Computed values

initially unpassivated, dimerized silicon (100) in the buckled p(2×2) structure, after taking up 1.7 HF per nm² by adsorption, simulation cell with a 1.18 nm² cross-section parallel to the surface by r2SCAN+rVV10 (remark: this method missed its lab check on level shifts) -> highest occupied state of the slab relative to the vacuum level -5.53 eV, lowest unoccupied state of the slab, referenced to the vacuum level -4.81 eV
low-quartz SiO2 (0001) surface covered with geminal silanols at 9.7 OH groups per nm², etch step (*O)SiF3 + HCl(g) + H2O(g) → *OH + H2O(g) + SiClF3(g) (HCl breaking the last Si-O back bond, with H2O as the proton's relay; once the site has reacted with 1 HF), computational cell spanning 1.44 nm² in the surface plane by r2SCAN+rVV10 -> pre-reaction highest occupied energy level of the slab with respect to vacuum -8.18 eV, energy of the lowest unoccupied state of the initial slab, referenced to vacuum -1.93 eV, highest occupied energy level of the slab relative to vacuum after the reaction step and removal of any gaseous product -7.92 eV, lowest unoccupied orbital energy ε_LUMO of the slab relative to E_vac (post-step, any volatile product removed) -1.71 eV